DFT results

SOGGA run on TaRh (space group #51) finished: D(E) averaged from about 0.4 eV below to about 0.4 eV above EF = 0.828 states/eV per atom
HISS+SOC run on MgCd2SSe2 (space group #156), (11-20) surface plane, 3.9 Å thick film (remark: doubtful: it includes the strain energy of another functional's geometry) finished: surface energy γ = 0.3 J/m²
HSE06 run on Bi2Si3O9 (space group #176), Ru on the Si site (Ru_Si), 1 out of 6 finished: unit-cell parameter a = 6.935 Å, cell length c = 9.687 Å, average bond length at the dopant site (4 nearest neighbors) = 1.860 Å, change in average atomic volume = 1.448 %
r²SCAN+D4 run on Ca2Cu4Si3P (space group #99), neutral Si-on-P antisite (Si_P), supercell size: 40 atoms, reference: pure elements finished: energy of formation = 0.9 eV
r²SCAN run on CrPt2Pd (space group P4/mmm), Ni substituting for Cr, 1 in 8 finished: spin polarisation near the Fermi level = 29.10 %, largest single-site spin moment (m_max) = 3.303 μ_B
r²SCAN+rVV10 run on MgGa2Te4 (space group R-3m), sheet, 1 layer finished: EA = 4.2 eV
PBEsol run on AuGa (space group Pnma), Pb substituting for Ga, 1 in 16 (remark: doubtful: it relaxed to a cell whose proportions differ from the given one's by over 8%) finished: D(E) averaged from about 0.4 eV below to about 0.4 eV above EF = 0.275 states/eV per atom
SevenNet-0 (machine-learned potential) run on La2Zn4Ga3Sn (space group #115), neutral Zn-site vacancy (V_Zn) (site 3 of 3), supercell size: 30 atoms, reference: pure elements finished: energy of formation = 0.3 eV
PBEsol run on Sc2Hf2Zr (space group #166), neutral Hf interstitial (Hf_i), supercell size: 35 atoms, reference: pure elements (remark: doubtful: a label or description may not fit the structure that was computed) finished: energy of formation = 2.5 eV
AM05 run on NbCo2 (space group #227), Sc on the Nb site (Sc_Nb), 1 out of 8 (remark: doubtful) finished: total magnetization of the cell = 2.85 μ_B, largest single-site spin moment (m_max) = 0.188 μ_B
r²SCAN run on Th3P4-type Zr3N4, Sn on the Zr site (Sn_Zr), 1 out of 12 finished: unit-cell parameter a = 6.800 Å, average bond length at the dopant site (8 nearest neighbors) = 2.382 Å, change in average atomic volume = 1.008 %
LDA run on RbBrF6 (space group #166), (11-20) surface plane, 7.8 Å thick film finished: E_vac − E_VBM = 8.6 eV
r²SCAN run on ordered GaP0.75As0.125Sb0.125 (space group #38), N on the P site (N_P) (site 3 of 3), 5.56% N substitution finished: unit-cell parameter a = 7.807 Å, b lattice parameter = 7.818 Å, cell length c = 11.05 Å, average bond length at the dopant site (4 nearest neighbors) = 2.068 Å, change in average atomic volume = -2.093 %
LDA run on CaBi2O4 (space group C2/m), (001) surface, 6.1 Å film finished: computed lowest direct band-gap energy E_dir = 2.456 eV
r²SCAN run on ordered BaTe0.25Se0.75 (space group #229) finished: computed bandgap = 1.5 eV
HSE06 run on Ni3GaC (space group #166) finished: mean atomic volume = 10 Å3/atom
HSE06 run on Cs2SnCl4Br2 (space group I4/mmm), Te substituting for Cl, 1 in 16 finished: ΔE_sub = 2.7 eV
r²SCAN run on CaTlTeI, Se on the I site (Se_I) in a sheet, 1 out of 9 finished: ΔE_sub = 1.9 eV
SevenNet-0 (machine-learned potential) run on Ba2Au2Sn (space group #71), (100) surface plane, 9.5 Å thick film finished: surface energy γ = 0.4 J/m²
PBEsol+D3(BJ) run on BaAg2Ge2 (space group #139), (100) surface plane, 9.1 Å thick film finished: D(E) averaged from about 0.2 eV below to about 0.2 eV above EF = 0.421 states/eV per atom
HISS run on HfV3In2C2 (space group #156), (11-20) surface plane, 7.6 Å thick film finished: computed bandgap = 0.0 eV
HSE06 run on Hf2Zn3 (space group Cmcm), (001) surface, 8.4 Å film finished: computed bandgap = 0.0 eV
r²SCAN run on Nb2VAu (space group #123), Ta on the Nb site (Ta_Nb), 25% Ta substitution finished: D(E) averaged from about 0.4 eV below to about 0.4 eV above EF = 0.894 states/eV per atom
HSE06 run on BiSb7O14 (space group #1) finished: median of the optical transition energies = 7.669 eV
SevenNet-0 (machine-learned potential) run on Fe6CoNi5Pt2 (space group #38) finished: mean atomic volume = 12 Å3/atom
PBEsol run on alpha′-Ag3In, Gd on the Ag site (Gd_Ag), 1 out of 24 finished: unit-cell parameter a = 4.176 Å, average bond length at the dopant site (12 nearest neighbors) = 3.043 Å, change in average atomic volume = 2.742 %
r²SCAN run on Ti6PtTe2 (space group #189), (10-10) surface plane, 12.5 Å thick film finished: D(E) averaged from about 0.2 eV below to about 0.2 eV above EF = 1.113 states/eV per atom
HSE06 run on SrLaIr (space group #156), neutral Ir-site vacancy (V_Ir), supercell size: 27 atoms, reference: pure elements (remark: doubtful: it includes the strain energy of another functional's geometry) finished: energy of formation = 0.7 eV
rev-vdW-DF2 run on Li3As (space group #194), (0001) surface plane, 3.9 Å thick film finished: EA = 2.2 eV
HSE06 run on Ga2AlBAs4 (space group #8), neutral interstitial Cu atom (Cu_i), 48-atom supercell finished: computed widest DOS gap near the Fermi level EF = 0.911 eV, computed energy gap between occupied and unoccupied states = 0.000 eV
PET-OMat-S (machine-learned potential) run on ordered Ba0.5Sr0.5Te (space group #166), neutral interstitial Cu atom (Cu_i), supercell size: 28 atoms, reference: pure elements finished: energy of formation = 1.3 eV
r²SCAN run on ordered Mg0.8Zn0.2In (space group #123), (101) surface plane, 9.4 Å thick film finished: D(E) averaged from about 0.2 eV below to about 0.2 eV above EF = 0.350 states/eV per atom